DFT results

1. pair of neutral Y and Nb atoms in vacuum, collision: head-on, energy: CM frame, electronic state: lowest found: scalar-relativistic LDA (remark: not checked against measurements) closest-approach distance at 1 eV 1.752 Å, closest-approach distance at 3 eV 1.694 Å, closest-approach distance at 10 eV 1.568 Å, closest-approach distance at 30 eV 1.389 Å, closest-approach distance at 100 eV 1.141 Å, closest-approach distance at 300 eV 0.904 Å
2. ordered Ge₀.₂₅Si₀.₇₅ [P4̄m2, tetragonal], N at an interstitial site, ordered compound, μi set to the pure elements: HSE06 (remark: a lower state may be missing; not checked against measurements) defect formation energy E^f for a mid-gap Fermi level 1.35 eV, thermodynamically stable charge state at EF = E_VBM + Eg/2 0.00 e, ΔEf(q = +1) with the Fermi energy at the VBM 1.22 eV, ΔEf(q = 0) with the Fermi energy at the VBM 1.35 eV, ΔEf(q = -1) with the Fermi energy at the VBM 2.11 eV